Computed values

Calculations on a Cu interstitial defect paired with Zn on the Al site in sapphire (Al$_{2}$O$_{3}$) (charge +1, spin 1/2, about C1 symmetry, nucleus: Cu with 6 O at 1.95 to 2.09 Å, 1 Zn at 2.18 Å and 1 Al at 2.28 Å, part of the defect and with the most spin) with r²SCAN on HSE06 geometries (remark: transition-metal guests' couplings missed their lab check; the orbital term is left out, and may be large) yield an axial hyperfine parameter b of copper-63 (A∥ = a$_{iso}$ + 2b) of -245 MHz. With DD-PBE0 on HSE06 geometries, we obtain for Cu on the Sn site in rutile SnO$_{2}$ (charge 0, spin 3/2, about C2v symmetry, nucleus: Cu with 6 O at 1.92 to 2.08 Å, part of the defect and with the most spin) (remark: transition-metal guests' couplings missed their lab check; the ground state is unsure; the orbital term is left out, and may be large) an axial hyperfine parameter b of copper-63 (A∥ = a$_{iso}$ + 2b) of -12.6 MHz.